Simulation summary

Compound, System, Functional, Remark, Interatomic distance between bonded As and H atoms [Å], r(As_ads–Hf_surf) [Å], "Height along the surface normal, measured from the adsorbate-free slab's topmost heavy atom [Å]"
"aminated m-HfO2(001) surface with bridging NH2 and bridging OH coverages of 3.8 and 3.8 nm⁻², respectively", "As atom (bonded to 3 H, and to Hf of the surface) of intact adsorbed AsH3, 0.95 nm⁻² coverage", r²SCAN+rVV10, "the surface is metastable, as it has a lower form", 1.51, 3.16, 1.6